Heusler YAg₂In was studied in LDA (VWN), where its density of states within about 0.4 eV of the Fermi energy equals 0.367 states/eV per atom. BaLaO (P4/nmm) was studied in r2SCAN+D3(BJ)-ATM, where its formation energy equals -2.0 eV/atom. Cd₂SrBr₆ (P6̄2m) was studied in GGA-PBEsol (remark: doubtful: the cell is unstable against strain in DFT), where its C11 equals -156.9 GPa, its C12 equals 242.6 GPa, its C13 equals 21.64 GPa, its C33 equals 38.05 GPa and its C44 equals 10.92 GPa. TaNbNi₂ (P4/mmm) was studied in GGA-PBEsol, where its density of states within about 0.2 eV of the Fermi energy equals 0.886 states/eV per atom, its ħω_p (directional average) equals 6.603 eV, its ħω_p,ab equals 6.662 eV, its Drude ħω_p (c-axis component) equals 6.481 eV, its direction-averaged resistivity scaling figure of merit (ρ_0λ) equals 5.869 10⁻¹⁶ Ω m² and its ab-plane ρ × λ equals 5.745 10⁻¹⁶ Ω m². Zr2N2O (I4/mmm) was studied in GGA-PBEsol, where its bulk modulus equals 157 GPa. TiNb₃Pd₈ (Immm) was studied in PET-MAD-S 1.6 (machine-learned potential) (remark: doubtful: the cell and its end members may not have kept one structure), where its mixing energy relative to NbPd₂ and TiPd₂ in the I4/mmm structure equals 5.679 meV/atom. Within r²SCAN, Zn3Te2Se (Immm) is found to have a formation energy of -0.3 eV/atom. V₃Ni₂ (I4/mmm) was studied in MEAM (force field), where its V/N equals 13 Å³/atom.